First-principles data

When the (10-10) surface of Zn3SSe2 [P63mc] (3.4 Å film) is calculated with PET-OMAD-S (machine-learned potential), the surface energy is 0.31 J/m².
When LaY3Al4O12 [Im-3m] is calculated with MACE-MPA-0 (machine-learned potential), the highest zone-centre vibration of the computed cell is 767.7 cm⁻¹.
We ran r2SCAN+rVV10 on a two-dimensional crystal of Br$_2$CdCl$_2$Mg [#8] (N = 3 layers) (remark: doubtful) and found that its ionization potential is 7.58 eV.
We ran PET-MAD-S 1.6 (machine-learned potential) on Zn3SnTe4 [Pm-3m] and found that its elastic Debye temperature is 247.3 K.
We ran DFT (r2SCAN) on CSi$_3$ [#8] and found that its density is 2.649 g/cm³, its mean distance to the nearest neighbour is 1.959 Å, its lattice constant a is 12.55 Å, its lattice constant b is 3.378 Å, its lattice constant c is 5.699 Å and its β of the conventional cell is 93.01 °.
We ran RPBE on a two-dimensional crystal of In$_2$SSe (remark: doubtful) and found that its electron affinity is 4.56 eV.
We ran PBE+D3(BJ) on a neutral missing Ti atom (VTi) in S$_4$TiZr [#156] (supercell size: 24 atoms) and found that its mean outward shift of the defect site's first shell of neighbours is -0.022 Å and its largest shift of a host atom is 0.106 Å.
We ran DFT (r2SCAN) on Pt-site Ag (AgPt) (next to 4 Bi, 3 Lu and 1 Sc) in Bi$_2$LuPt$_2$Sc [#160] (1 of 8 replaced) (remark: doubtful) and found that its density of states within about 0.4 eV of the Fermi level is 0.188 states/eV per atom.
We ran DFT (PBEsol) on Sb-site Pb (PbSb) (4-fold site) in AlAuNi$_2$Sb$_2$ [#160] (1 of 8 replaced) and found that its substitution energy is 0.84 eV.
When GeNiPtSi [#99] is calculated with DFT (PBEsol), the energy of formation is -0.43 eV per atom.
We ran DFT (PBEsol) on the (001) surface of Al$_2$Ge$_2$O$_7$ [#15] (13.7 Å thick film) and found that its electron affinity is 4.51 eV.
When Ge$_2$N$_4$Si [#11] is calculated with HSE06@PBE, the calculated smallest direct gap is 4.183 eV.